{"formula": "bare alpha-Al2O3 (0001)", "case": "surface Al atom (bonded to 3 O and H; 0.4 Å above the adsorbate-free surface's top heavy atom) beside intact adsorbed SiH2I2, surface concentration Γ = 0.73 nm⁻²", "xc": "PBEsol ΔSCF on r2SCAN+rVV10 geometries", "remark": "its lab check passed, but had no case like this; its calibration, in a metal, may not carry over; at best metastable, as a reacted form is lower", "Al 2p3/2 core ionization energy (relative to the vacuum level of the surface with no adsorbate, calibrated using one experimental peak) [eV]": 79.00}